Simulation summary

| formula | symmetry | case | functional | surface energy [J/m²] |
|---|---|---|---|---|
| Bi3SiS6 | Cmc21 | (010) surface plane | r2SCAN+rVV10 | 0.24 |
| Ca2BiF | P21/c | (100) surface plane | r2SCAN+rVV10 | 0.59 |
| BaLa4Ti4O15 | P3c1 | (11-20) surface plane | DFT-r2SCAN | 1.23 |
| Gd2Si2O7 | P-1 | (01-1) surface plane | DFT-r2SCAN | 1.16 |